Computed values

compound; symmetry; method; onset of opposite-spin states below the top of the valence band [eV]; opposite-spin CBM relative to the overall CBM [eV]
C₄H₄N₂O₁₀V₄Zn; Cmcm; r2SCAN+rVV10; 2.01; 0.20
Ag2 F8 In1 Pb1; P1̄; r2SCAN meta-GGA; 0.47; 3.17
Np1 Rb3 Te8 Y3; R3̄m; r2SCAN+rVV10; 0.06; 1.11
B2 Cs2 O7 Pu1; C2/c; r2SCAN+U; 0.04; 0.56
Ag1 F6 Ni1 Ru1; P3̄1c; r2SCAN+U; 0.30; 1.38
C₁₆H₂₀CoO₁₀; P1̄; r2SCAN+rVV10; 0.40; 0.68
GdCl₃·6H₂O; P2/c; r2SCAN+rVV10; 0.01; 1.01
Ca2 O11 P3 V1; P2₁/c; r2SCAN+U; 1.27; 1.27
Ac3 Pu1 Rb3 S8; R3̄m; r2SCAN+rVV10; 0.51; 1.14
Cr1 O4 W1; Cmmm; r2SCAN+U; 1.53; 1.07
BiCmV₂O₈; I4̄m2; r2SCAN meta-GGA; 0.49; 0.12
F1 Mo1 Te3 Ti1; P3m1; r2SCAN+rVV10; 0.11; 0.13